## AlN, Ge substitutional on Al paired with the N vacancy, charge +1, spin 1/2, about Cs symmetry, nucleus: N with 3 Al at 1.90 to 1.92 Å and 1 Ge at 1.93 Å, 1.93 Å from the atom with the most spin, mean of 2 alike
DD-PBE0 on HSE06 geometries results
¹⁴N isotropic hyperfine coupling constant: 14.4 MHz
¹⁴N anisotropic hyperfine constant b (A∥ = a + 2b): 2.57 MHz
e²Qq/h (¹⁴N): 1.79 MHz
Voronoi spin population of the atom: 0.049 electrons